RhGeP (space group Pmn2_1, orthorhombic), (011)-oriented surface by r2SCAN → γ_surf 1.34 J m⁻²
Rh2Y (space group Fd-3m, cubic), (110)-oriented surface by r2SCAN → γ_surf 1.94 J m⁻²